Simulation summary

## β-Si3N4(0001) with 6.0 NH2 and 6.0 NH per nm², etch step (*N)2SiF2 + HF(g) + NH3(g) → (*N)SiF3 + *NH + NH3(g) (HF breaking the Si-N back bond, with NH3 as the proton's relay; once the site has reacted with 1 HF; the site also has a dative bond to *NH2), 1.50 nm² cell
rev-vdW-DF2//r2SCAN+rVV10 results
remark: r2SCAN+rVV10 missed its lab check on barriers
activation energy from the adsorbed state: 1.52 eV
energy of the TS referenced to the separated reactants: 0.16 eV
reverse activation barrier relative to the adsorbed products: 1.00 eV